Simulation summary

Mo(100) surface carrying 1.3 adsorbed sulfur atoms per nm², with no termination before adsorption, A = 0.79 nm² per surface cell by r2SCAN+rVV10 (remark: a rebuilt layer, which a real surface needn't reach; r2SCAN+rVV10's magnetism here may be an artefact) => mean QTAIM (Bader) atomic charge of added S bonded to 5 Mo -1.05 e, d(S-Mo), mean for added S bonded to 5 Mo 2.546 Å
initially bare wurtzite ZnO(10-10) with 0.7 O/nm² each replaced by 2 F, A = 1.34 nm² per surface cell by r2SCAN+rVV10 => mean QTAIM (Bader) atomic charge of added F bonded to 3 Zn -0.79 e, d(F-Zn), mean for added F bonded to 3 Zn 2.042 Å
F/c-TaN(100) (cubic phase) with 2.6 F atoms nm⁻² adsorbed on the originally clean surface, A = 0.77 nm² per surface cell by r2SCAN+rVV10 (remark: the starting surface has a lower form) => mean QTAIM (Bader) atomic charge of added F bonded to 1 Ta -0.71 e, d(F-Ta), mean for added F bonded to 1 Ta 1.917 Å
initially bare rutile TiO2(110), after adsorbing 0.9 HBr per nm², 1.15 nm² cell by r2SCAN+rVV10 (remark: sensitive to the slab's thickness) => mean QTAIM (Bader) atomic charge of added Br bonded to 1 Ti -0.53 e, d(Br-Ti), mean for added Br bonded to 1 Ti 2.438 Å
monolayer MoS2, after replacing 1.4 S per nm² by F, 1.40 nm² cell by r2SCAN+rVV10 => mean QTAIM (Bader) atomic charge of added F bonded to 3 Mo -0.72 e, d(F-Mo), mean for added F bonded to 3 Mo 2.289 Å
rearranged form of bare β-Ga2O3(010), after replacing 10.2 O per nm² by S, A = 1.37 nm² per surface cell by r2SCAN+rVV10 (remark: a rebuilt layer, which a real surface needn't reach) => mean QTAIM (Bader) atomic charge of added S bonded to 3 Ga -0.88 e, d(S-Ga), mean for added S bonded to 3 Ga 2.353 Å
initially bare a-InGaZnO4 after replacement of 0.9 O/nm² with Cl (2 Cl per O replaced), A = 1.16 nm² per surface cell by r2SCAN+rVV10 (remark: one patch of a glass that a learned potential made) => mean QTAIM (Bader) atomic charge of added Cl bonded to 3 Zn -0.62 e, d(Cl-Zn), mean for added Cl bonded to 3 Zn 2.440 Å
initially bare Ni(111), after adsorbing 4.8 S per nm², 0.62 nm² cell by r2SCAN+rVV10 => average net charge from Bader analysis per added S atom in the fcc hollow position, coordinated by 3 Ni -0.51 e, d_avg(S–Ni) for fcc-hollow S adatoms each bound to 3 Ni 2.138 Å
α-quartz SiO2(0001) slab with 7.0 HF adsorbed per nm² of its initially bare, Si–O–Si-bridged face, A = 1.44 nm² per surface cell by r2SCAN+rVV10 (remark: a rebuilt layer, which a real surface needn't reach) => mean QTAIM (Bader) atomic charge of added H bonded to 1 O 0.64 e, d(H-O), mean for added H bonded to 1 O 0.971 Å
Si(111)-Cl surface with 1.7 nm⁻² of additional adsorbed Cl on top of one Cl per top Si atom, A = 1.15 nm² per surface cell by r2SCAN+rVV10 (remark: a rebuilt layer, which a real surface needn't reach) => mean QTAIM (Bader) atomic charge of added Cl bonded to 1 Si -0.79 e, d(Cl-Si), mean for added Cl bonded to 1 Si 2.064 Å
(0001) surface of AlN, three quarters of its topmost aluminum atoms capped by NH2 and the remainder by NH3, after exchanging 6.0 NH2 per square nanometer for chlorine, A = 1.00 nm² per surface cell by r2SCAN+rVV10 (remark: a rebuilt layer, which a real surface needn't reach; the polar slab has an unscreened field) => mean QTAIM (Bader) atomic charge of added Cl bonded to 1 Al -0.83 e, d(Cl-Al), mean for added Cl bonded to 1 Al 2.164 Å
2×1-reconstructed Si0.5Ge0.5(100) surface, one Cl per dimer atom, after 0.8 Cl per square nanometre are replaced by F, A = 1.23 nm² per surface cell by r2SCAN+rVV10 (remark: one random arrangement of the alloy) => mean QTAIM (Bader) atomic charge of added F bonded to 1 Si -0.87 e, d(F-Si), mean for added F bonded to 1 Si 1.595 Å